Simulation summary

| Crystal | Symmetry | Case | Method | Result |
|---|---|---|---|---|
| tetragonal TaW6Co | P4/mmm | at the lattice parameters of TaW6Mo | r2SCAN meta-GGA | nearest-neighbor distance averaged over all atoms 2.746 Å; mean distance between the cobalt site and the 8 closest atoms 2.739 Å |
| rhombohedral Hf3TiSe8 | R-3m | at the lattice parameters of Hf3ZrSe8 | r2SCAN+D3(BJ) | nearest-neighbor distance averaged over all atoms 2.626 Å; mean distance between the titanium site and the 6 closest atoms 2.599 Å |
| PbZn3Se3Te | Pmm2 | on the lattice of PbCd3Se3Te | HSE06 hybrid DFT | nearest-neighbor distance averaged over all atoms 2.682 Å; mean distance between the zinc site and the 4 closest atoms 2.698 Å |
| hexagonal PtNi7 | P-6m2 | +1.5% [11-20] uniaxial strain, lateral dimensions fixed | DFT (PBEsol) | nearest-neighbor distance averaged over all atoms 2.483 Å; shortest center-to-vertex distance in the Pt coordination polyhedron 2.510 Å; largest Pt–ligand distance in the first coordination shell 2.539 Å |